DFT results

formula; system; functional; remark; interfacial O–V contact density (O in the film, V in the electrode) [per nm²]; shortest contact distance between film O and electrode V atoms [angstrom]; average contact length d_avg from oxygen in the film to vanadium in the electrode [angstrom]; interfacial Zn–V contact density (Zn in the film, V in the electrode) [per nm²]; shortest contact distance between film Zn and electrode V atoms [angstrom]; average contact length d_avg from zinc in the film to vanadium in the electrode [angstrom]
capacitor at V = 0 (film: wurtzite ZnO (0001), both electrodes: VN (111) with V termination); 8 cation planes thick, rock-salt VN strained to fit the film, single domain, at the interface that the polarization points toward; r²SCAN+rVV10; "not checked against measurements; an electrode reconstructed; an interface reacted; the film reconstructed here"; 33.3; 1.96; 1.99; 11.1; 2.89; 2.97